First-principles data

r2SCAN run on SrTcF6 in R-3 finished: E_hull = 0.0 meV atom⁻¹, cohesion energy = 4.84 eV/atom, density = 4.81 g/cm3
r2SCAN run on Ba2HfNbN4 in P4mm finished: ω_p = 2.65 eV, root-mean-square Fermi velocity = 3.02 ×10⁵ m/s, interconnect figure of merit ρλ = 23.3 ×10⁻¹⁶ Ω m², minimum plasma energy ħω_p = 2.21 eV, ħω_p (max) = 2.84 eV, product of resistivity and electron mean free path along the most favourable axis = 20.8 ×10⁻¹⁶ Ω m²